crystal & space group & case & functional & remark & result \\
\hline
(001)-oriented Hf$_{2}$TiO$_{6}$ surface & P4$_{2}$/mnm & t$_{film}$ = 4.7 Å & hybrid DFT (HSE06) & - & mean nearest-neighbour (NN) spacing 1.970 Å; separation of the film's two opposite outermost atomic planes 2.900 Å; minimum interatomic distance 1.959 Å \\
zirconium dioxide & - & (001) slab, thickness ≈ 8 Å, S substituted for the outermost O & DFT-PBEsol & - & mean nearest-neighbour (NN) spacing 2.139 Å; vertical distance between the top and bottom atoms 8.238 Å; distance from a substituted site to the nearest host atom in the film 2.428 Å \\
(001)-oriented Sn$_{4}$S$_{5}$ surface & I4/m & t$_{film}$ = 8.3 Å & DFT-PBEsol & - & mean nearest-neighbour (NN) spacing 2.658 Å; separation of the film's two opposite outermost atomic planes 5.988 Å; minimum interatomic distance 2.620 Å \\
VPd$_{2}$ & - & (100) slab, thickness ≈ 12 Å, Cu substituted for the outermost Pd & DFT-PBEsol & - & mean nearest-neighbour (NN) spacing 2.535 Å; vertical distance between the top and bottom atoms 10.51 Å; distance from a substituted site to the nearest host atom in the film 2.562 Å \\
Ca2NbN3 & C2/c & (001) surface, 7.9 Å film & hybrid DFT (HSE06) & - & mean nearest-neighbour (NN) spacing 2.043 Å; separation of the film's two opposite outermost atomic planes 7.425 Å; minimum interatomic distance 1.838 Å \\
(11$\bar{2}$0)-oriented HfTi$_{3}$C$_{2}$N$_{2}$ surface & R3m & t$_{film}$ = 4.6 Å & DFT (r2SCAN) & - & mean nearest-neighbour (NN) spacing 2.059 Å; separation of the film's two opposite outermost atomic planes 3.236 Å; minimum interatomic distance 1.924 Å \\
(001)-oriented Ca$_{4}$Sn$_{2}$N surface & I4$_{1}$/amd & t$_{film}$ = 21.5 Å & DFT (r2SCAN) & - & mean nearest-neighbour (NN) spacing 2.633 Å; separation of the film's two opposite outermost atomic planes 19.36 Å; minimum interatomic distance 2.275 Å \\
BiSO3F & P21/m & (010) surface, 10.6 Å film & DFT-PBEsol & - & mean nearest-neighbour (NN) spacing 1.773 Å; separation of the film's two opposite outermost atomic planes 9.473 Å; minimum interatomic distance 1.507 Å \\
(010)-oriented Cr$_{5}$Fe$_{3}$ surface & Cmmm & t$_{film}$ = 9.9 Å & DFT (r2SCAN) & doubtful & mean nearest-neighbour (NN) spacing 2.430 Å; separation of the film's two opposite outermost atomic planes 8.472 Å; minimum interatomic distance 2.350 Å \\
(100)-oriented Cd$_{5}$Se$_{3}$Te$_{2}$ surface & I$\bar{4}$m2 & t$_{film}$ = 6.6 Å & hybrid DFT (HSE06) & - & mean nearest-neighbour (NN) spacing 2.655 Å; separation of the film's two opposite outermost atomic planes 5.004 Å; minimum interatomic distance 2.605 Å \\
CaPd4In2 & I4/mcm & (100) surface, 7.9 Å film & DFT (r2SCAN) & - & mean nearest-neighbour (NN) spacing 2.756 Å; separation of the film's two opposite outermost atomic planes 6.504 Å; minimum interatomic distance 2.680 Å \\
(100)-oriented MoIr$_{4}$Cu$_{3}$Al$_{4}$ surface & C2 & t$_{film}$ = 4.1 Å & DFT (r2SCAN) & - & mean nearest-neighbour (NN) spacing 2.497 Å; separation of the film's two opposite outermost atomic planes 2.791 Å; minimum interatomic distance 2.461 Å \\
(110)-oriented MoPt$_{2}$Si$_{2}$Ge surface & Pmc2$_{1}$ & t$_{film}$ = 9.8 Å & DFT (r2SCAN) & - & mean nearest-neighbour (NN) spacing 2.418 Å; separation of the film's two opposite outermost atomic planes 9.766 Å; minimum interatomic distance 2.347 Å \\
(100)-oriented SrLaGe$_{4}$ surface & I$\bar{4}$m2 & t$_{film}$ = 9.0 Å & DFT-PBEsol & - & mean nearest-neighbour (NN) spacing 2.668 Å; separation of the film's two opposite outermost atomic planes 7.573 Å; minimum interatomic distance 2.458 Å \\
avogadrite (KBF4) & Pnma & (100) surface, 4.3 Å film & hybrid DFT (HSE06) & - & mean nearest-neighbour (NN) spacing 1.616 Å; separation of the film's two opposite outermost atomic planes 3.647 Å; minimum interatomic distance 1.385 Å \\
Hf3Zr2C5 & I4/mmm & (110) surface, 9.3 Å film & DFT (r2SCAN) & - & mean nearest-neighbour (NN) spacing 2.281 Å; separation of the film's two opposite outermost atomic planes 7.000 Å; minimum interatomic distance 2.223 Å \\
YScSb2 & Pmmn & (100) surface, 8.4 Å film & DFT (r2SCAN) & - & mean nearest-neighbour (NN) spacing 2.897 Å; separation of the film's two opposite outermost atomic planes 6.789 Å; minimum interatomic distance 2.787 Å \\
(11$\bar{2}$0)-oriented Pb$_{2}$CdSnTe$_{4}$ surface & R3m & t$_{film}$ = 4.5 Å & hybrid DFT (HSE06) & - & mean nearest-neighbour (NN) spacing 2.940 Å; separation of the film's two opposite outermost atomic planes 2.588 Å; minimum interatomic distance 2.887 Å \\
InAlO$_{3}$ & - & (100) slab, around 10 Å in thickness, indices relative to the ordered structure's axes, outermost O exchanged for S & DFT-PBEsol & - & mean nearest-neighbour (NN) spacing 1.970 Å; vertical distance between the top and bottom atoms 11.00 Å; distance from a substituted site to the nearest host atom in the film 2.359 Å \\
RhGaSe$_{3}$ & P2$_{1}$/m & freestanding sheet, 3-layer-thick film & HSE06+D3 & - & mean nearest-neighbour (NN) spacing 2.411 Å; vertical distance between the top and bottom atoms 26.49 Å; mean interlayer distance 9.805 Å \\
Pt & Fm-3m & (001) surface, 9.8 Å film & DFT (r2SCAN) & - & mean nearest-neighbour (NN) spacing 2.755 Å; separation of the film's two opposite outermost atomic planes 7.742 Å; minimum interatomic distance 2.750 Å \\
(110)-oriented FeCo$_{4}$Al$_{5}$ surface & P4/mmm & t$_{film}$ = 8.0 Å & DFT-PBEsol & - & mean nearest-neighbour (NN) spacing 2.407 Å; separation of the film's two opposite outermost atomic planes 6.385 Å; minimum interatomic distance 2.376 Å \\
(110)-oriented CaLaZn surface & I4mm & t$_{film}$ = 12.7 Å & DFT (r2SCAN) & - & mean nearest-neighbour (NN) spacing 3.103 Å; separation of the film's two opposite outermost atomic planes 10.38 Å; minimum interatomic distance 3.052 Å \\
Cu$_{2}$MoSe$_{4}$ & I$\bar{4}$2m & freestanding sheet, 2-layer-thick film & r²SCAN+rVV10 & - & mean nearest-neighbour (NN) spacing 2.372 Å; vertical distance between the top and bottom atoms 8.184 Å; mean interlayer distance 5.379 Å \\